{"formula": "Mg4TaNbN6", "sg": "Cm", "xc": "HSE06 hybrid DFT", "theoretical band gap [eV]": 3.9}
{"formula": "SrMg2Bi2", "sg": "P-3m1", "xc": "MGGAC", "theoretical band gap [eV]": 1.6}